DFT results

Q: What does r²SCAN give for Au5In2 (C2/m)?
A: The avg. Im ε_inter for λ from 800 to 2500 nm is 52.